monoclinic Cd$_{5}$PbS$_{3}$Te$_{3}$ [Cm], neutral S-on-Te antisite (next to 4 Cd), 36-atom cell, chemical potentials of the pure elements | rMS-RPBEl (remark: doubtful: it includes the strain energy of another functional's geometry) | formation enthalpy: -0.07 eV
tetragonal AgTe$_{2}$Y [P$\bar{4}$2$_{1}$m] | DD-r2SCANH | calculated bandgap: 1.54 eV